Computed values

Compound, Space group, Case, Method, Remark, Li 1s XPS chemical shift vs. Li on the Zn site (q = -1) [eV], Initial-state contribution to the Li 1s core-level shift relative to substitutional Li on the Zn site in charge state -1 [eV], Li 1s XPS shift due to final-state effects (referenced to lithium substituting for zinc in the -1 charge state) [eV]
InGaZnO₄, "P2/m, No. 10", "F–Li defect pair (F_O–Li_Zn), Ga and Zn ordered in rows, charge 0, on the O site with 1 Zn at 1.98 Å and 3 In at 2.15 to 2.17 Å, atom: Li with 4 O at 1.94 to 2.18 Å and 1 F at 2.10 Å, part of the defect", r2SCAN ΔSCF, "such values missed their lab check, which had only other elements", 0.60, 0.54, 0.06